First-principles data

formula, symmetry, system, method, result
KNaSe(110), #216, 5.2 Å thick, DFT-PBEsol, surface formation energy 0.21 J m⁻²
CoNiCu(010), #44, 8.8 Å thick, DFT-PBEsol, average DOS within approximately ±0.2 eV of the Fermi level 1.220 states/eV per atom; spin polarization around the Fermi energy -75.18 %; maximum site-projected spin moment 1.836 μ_B